pristine (001) facet of m-HfO₂, surface Hf atom (bonded to 5 O, and to S of the adsorbate; 0.8 Å below the adsorbate-free surface's top heavy atom) beside reacted EtSH (split into C2H5S (on Hf) and H (on O)), surface coverage 0.95 nm⁻² | PBEsol ΔSCF on r²SCAN+rVV10 geometries (remark: its lab check passed, but had no case like this; the surface is metastable, as it has a lower form; its calibration, in a metal, may not carry over; other products may be lower; less sure for a transition metal in a compound) | hafnium 4f7/2 ionisation energy referred to the adsorbate-free surface's vacuum level after calibration against a single measured line 21.60 eV
α-quartz SiO2(0001) with 9.7 geminal silanols per nm², Hf atom (bonded to 4 Cl, and to 2 O of the surface) of intact adsorbed HfCl4, coverage 0.70 per nm² | PBEsol ΔSCF on r²SCAN+rVV10 geometries (remark: its lab check passed, but had no case like this; its calibration, in a metal, may not carry over; less sure for a transition metal in a compound) | hafnium 4f7/2 ionisation energy referred to the adsorbate-free surface's vacuum level after calibration against a single measured line 22.45 eV
amorphous Si3N4 with 4.3 NH2 and 4.3 NH per nm², Hf atom (bonded to 4 Cl, and to 2 N of the surface) of intact adsorbed HfCl4, coverage 0.86 per nm² | r²SCAN ΔSCF on r²SCAN+rVV10 geometries (remark: its lab check passed, but had no case like this; one small patch, and a learned potential made the glass; the surface is metastable, as it has a lower form; its calibration, in a metal, may not carry over; less sure, as electrons probably drifted into a level that the hole pulls down; less sure for a transition metal in a compound) | hafnium 4f7/2 ionisation energy referred to the adsorbate-free surface's vacuum level after calibration against a single measured line 21.21 eV
hydroxyl-covered (0001) face of alpha-Al₂O₃ bearing 15.3 bridged OH groups per square nanometre, Hf atom (bonded to 4 F, and to 3 O of the surface) of intact adsorbed HfF4, surface coverage 0.73 nm⁻² | PBEsol ΔSCF on r²SCAN+rVV10 geometries (remark: its lab check passed, but had no case like this; its calibration, in a metal, may not carry over; less sure for a transition metal in a compound) | hafnium 4f7/2 ionisation energy referred to the adsorbate-free surface's vacuum level after calibration against a single measured line 20.45 eV